Simulation summary

According to HSE06, cubic Ni2AuIn [Pm-3m] (remark: doubtful: it includes the strain energy of another functional's geometry) has a configurational energy (Fm-3m ordering taken as zero) of 42.04 meV per atom.
According to RPA@r²SCAN, tetragonal NbCo2Ag [P4/mmm] (P4/mmm order with 33% unlike pairs) has a configurational energy (Fm-3m ordering taken as zero) of -13.13 meV per atom.
According to optB86b-vdW, tetragonal Ba2MgWO6 [P4/mmm] (P4/mmm order with 67% unlike pairs) (remark: doubtful: it includes the strain energy of another functional's geometry) has a configurational energy (Fm-3m ordering taken as zero) of 96.21 meV per atom.
At the rigid-ion Morse (force field) level, tetragonal Ba2ZrGeO6 [P4/mmm] (P4/mmm order with 67% unlike pairs) shows a configurational energy (Fm-3m ordering taken as zero) of 13.41 meV per atom.